DFT results

RPBE on r2SCAN+rVV10 geometries gives an MFM capacitor at V = 0 (film: Pca21 Hf0.5Zr0.5O2 (001), both electrodes: W (110)) (single-domain ordered alloy film of 8 cation planes, atomically sharp contacts to bcc tungsten strained to match it, P with respect to cubic fluorite, 1/2 additional hydrogen per outermost cation at the upper contact, polarized toward the lower contact) (remark: not checked against measurements) a through-thickness electric field in the film (positive along P, negative against it) of 1.5 MV/cm.